Mn6SnZn [P-6m2], lattice parameters set to Mn6ZnGe values | BEEF-vdW | density of states within about 0.2 eV of the Fermi level: 1.387 states/eV per atom | spin polarisation near the Fermi level: 51.71 % | largest spin moment on one atom: 1.128 μB
Cd2Cu2SSe3 [Cmmm], lattice parameters set to Cu2Ge2SSe3 values | DFT-HSE06 | density of states within about 0.2 eV of the Fermi level: 0.336 states/eV per atom
BaFe2O5Y [P4/mmm] | HLE17 | density of states within about 0.2 eV of the Fermi level: 0.183 states/eV per atom | spin polarisation near the Fermi level: -52.06 % | largest spin moment on one atom: 3.762 μB
Al4W [I4/m] | revTPSS | density of states within about 0.2 eV of the Fermi level: 0.503 states/eV per atom
CuInRhZr [F-43m] | WC | density of states within about 0.2 eV of the Fermi level: 0.722 states/eV per atom | mean Fermi velocity: 3.562 10⁵ m/s
S6SnTaTi [P3m1] | DFT-r2SCAN | density of states within about 0.2 eV of the Fermi level: 0.297 states/eV per atom
Cu2Pd3Sr [P6/mmm], lattice parameters set to SrPd3Au2 values | M11-L | density of states within about 0.2 eV of the Fermi level: 0.296 states/eV per atom
bcc elemental tin | DFT-PBEsol | density of states within about 0.2 eV of the Fermi level: 0.572 states/eV per atom | mean Fermi velocity: 14.98 10⁵ m/s
Mo4AlGeC2 [P-6m2] | DFT-HSE06 | density of states within about 0.2 eV of the Fermi level: 0.408 states/eV per atom | shear modulus (Hill average): 111.8 GPa | Young's modulus (Hill average): 287.0 GPa | elastic constant C11: 350.7 GPa | elastic constant C12: 120.8 GPa | elastic constant C13: 171.6 GPa
BaPRu2Si [I4mm] | DFT-HSE06 | density of states within about 0.2 eV of the Fermi level: 0.319 states/eV per atom | shear modulus (Hill average): 62.76 GPa | Young's modulus (Hill average): 149.5 GPa | elastic constant C11: 226.5 GPa | elastic constant C12: 76.11 GPa | elastic constant C13: 37.06 GPa
ordered GeS1.5Te0.5, freestanding sheet, biaxial strain ε_∥ = -0.8% | DFT-r2SCAN | density of states within about 0.2 eV of the Fermi level: 0.215 states/eV per atom | mean in-plane stress, positive in tension: -0.917 N/m
beta-molybdenum digermanide [I4/mmm], +1.5% strain applied along the [100] axis | TASK | density of states within about 0.2 eV of the Fermi level: 0.120 states/eV per atom
Mo4Ti3 [I4/mmm], P = 5 GPa | DFT (LDA) | density of states within about 0.2 eV of the Fermi level: 1.064 states/eV per atom
AlB4Mn3 [Pmmm] | DFT (LDA) | density of states within about 0.2 eV of the Fermi level: 0.481 states/eV per atom | spin polarisation near the Fermi level: 15.54 % | largest spin moment on one atom: 1.470 μB | magnetocrystalline anisotropy (positive for an easy axis): 0.018 meV/atom | magnetocrystalline anisotropy per volume (positive for an easy axis): 0.350 MJ/m³ | orbital moment of the most magnetic element: -0.002 μB
In4BiSe3 [I4/mmm], on the lattice of In4BiTe3 | HISS | density of states within about 0.2 eV of the Fermi level: 0.350 states/eV per atom
rhombohedral LaNiO3, ε_biax = +3% in the (0001) plane | DFT-HSE06 | density of states within about 0.2 eV of the Fermi level: 0.247 states/eV per atom | energy relative to the unstrained cell: 20.15 meV/atom | mean in-plane stress, positive in tension: 9.460 GPa
Y2NiZn [P21/m], -0.8% uniaxial strain along [001] | DFT-r2SCAN | density of states within about 0.2 eV of the Fermi level: 0.819 states/eV per atom | energy relative to the unstrained cell: 0.111 meV/atom | uniaxial stress, positive in tension: -0.220 GPa
AgPd4 [R-3m] | LAK | density of states within about 0.2 eV of the Fermi level: 1.465 states/eV per atom
BIr3Pb [R-3m] | BEEF-vdW | density of states within about 0.2 eV of the Fermi level: 0.341 states/eV per atom
AlO4W [Cmmm] | DFT-PBEsol | density of states within about 0.2 eV of the Fermi level: 0.218 states/eV per atom
cubic titanium(IV) carbide | DFT-HSE06 | density of states within about 0.2 eV of the Fermi level: 0.091 states/eV per atom
ZnSiN2 [P-6m2] | DFT (LDA) | density of states within about 0.2 eV of the Fermi level: 0.257 states/eV per atom | mean Fermi velocity: 5.397 10⁵ m/s
Zr4BN3 [Pm-3m], at 4 GPa | OFR2 | density of states within about 0.2 eV of the Fermi level: 0.311 states/eV per atom
Ta7Co [Pm-3], -0.75% biaxial strain in the (001) plane | DFT-PBEsol | density of states within about 0.2 eV of the Fermi level: 0.993 states/eV per atom | energy relative to the unstrained cell: 2.327 meV/atom | mean in-plane stress, positive in tension: -2.908 GPa
ZrSe3 (zirconium triselenide) [Cmcm] | rev-vdW-DF2 | density of states within about 0.2 eV of the Fermi level: 0.101 states/eV per atom
Hg2MgSSe2 [P-3m1], lattice parameters set to Cd2MgSSe2 values | SCAN+rVV10 | density of states within about 0.2 eV of the Fermi level: 0.360 states/eV per atom
TaCu4Al5 [P4/mmm] | r2SCAN-L | density of states within about 0.2 eV of the Fermi level: 0.395 states/eV per atom
AuHf3N [Pm-3m] | rev-vdW-DF2 | density of states within about 0.2 eV of the Fermi level: 0.531 states/eV per atom
Bi2GaHf4Zr2 [Amm2] | DFT (LDA) | density of states within about 0.2 eV of the Fermi level: 0.359 states/eV per atom
HgPbSe4Sn2 [Cmmm] | DFT-PBEsol | density of states within about 0.2 eV of the Fermi level: 0.168 states/eV per atom
IrMgO6Zn2 [R3], P = 5 GPa | DFT (LDA) | density of states within about 0.2 eV of the Fermi level: 0.600 states/eV per atom
AgCuSn [I4/mmm] | DFT-r2SCAN | density of states within about 0.2 eV of the Fermi level: 0.305 states/eV per atom